Mg3ZnSe4 (space group Amm2) was studied in HSE06, where its computed bandgap energy equals 3.17 eV.

CaO3 (space group Aea2) (+1% biaxial strain in the (001) plane) was studied in r2SCAN, where its low-frequency dielectric constant equals 9.1.

Within r2SCAN, Li2TaNbO6 (space group Amm2) (-0.5% (001) biaxial strain) is found to have a strain energy of 0.322 meV/atom and a half-trace of the in-plane stress tensor (compression negative) of -0.740 GPa.

Ti2SiC (space group P4/mmm) (+1% uniaxial strain along [100]) was studied in PBEsol (remark: without LO-TO splitting), where its highest optical phonon frequency at Γ equals 548 cm⁻¹.

Within PET-MAD-S 1.6 (machine-learned potential), V2Ru5Ir (space group Amm2) (remark: without LO-TO splitting) is found to have a highest optical phonon frequency at Γ of 254 cm⁻¹.

Y2Pt3RhAl2 (space group P3m1) was studied in HSE06, where its computed bandgap energy equals 0.00 eV.

Within HSE06, LaMoN3 (space group Pmc21) is found to have a ρ_calc of 6.710 g/cc, an average distance from each atom to its closest neighbor of 1.953 angstrom, a cell parameter a of 3.745 angstrom, a lattice parameter b of 5.929 angstrom, a length of lattice vector c of 6.173 angstrom and an average distance from the La site to its 8 nearest neighbors of 2.629 angstrom.

chalcopyrite cadmium tin phosphide was studied in HSE06, where its computed bandgap energy equals 1.18 eV. When it is measured, the band gap is 1.17 eV (chalcopyrite, 298 K, direct).

Within rev-vdW-DF2, Fe2AuC (space group C2/m) is found to have a net spin moment of 0.84 μB/atom.

Within MACE-MPA-0 (machine-learned potential), Co2PtAl3 (space group P4/mmm) (remark: doubtful: it relaxed to a cell whose proportions differ from the given one's by over 8%) is found to have a V/N of 12.6 Å³/atom.

Within r2SCAN, herzenbergite (tin monosulfide) is found to have a wavenumber of the lowest-lying optical phonon at the Brillouin zone centre (negative if imaginary) of 38.09 cm⁻¹, a direction-averaged lattice contribution to the thermal conductivity at 300 K of 2.665 W/(m·K) and a κl,avg (300 K, no isotope scattering) of 2.738 W/(m·K). In experiments on it, the thermal conductivity is 3.03 W/(m K) (single crystal, 298 K, lattice part, before Se alloying).

Within r2SCAN, KAgPCl6 (space group C2) (remark: doubtful: two programs disagree under PBEsol) is found to have a length of lattice vector c of 6.391 angstrom.